Calculated properties

* beta-GaSe, nanosheet, 3-layer slab: PBE+D3(BJ) energy of cleavage 0.3 J m-2
* In₃Ga₂Al₃N₈ (P3m1), neutral aluminum on the indium site (Al_In) (site 1 of 3), 48-atom host supercell: GGA-PBE mean outward relaxation of the nearest neighbours around the defect -0.218 Å, maximum change in position of a host atom 0.251 Å